Calculated properties

Compound, Space group, Method, min. optical phonon freq. at Γ (imag. as negative) [1/cm]
orthorhombic Ta2Co2Ir3Rh, Fmmm, HSE12, 74.33
monoclinic BaCaSn2Te4, P2/m, PET-OMAD-S (machine-learned potential), 41.32